DFT results

compound	space group	theory	theoretical energy gap [eV]
SrBeCm2O5	No. 5	r2SCAN	3.37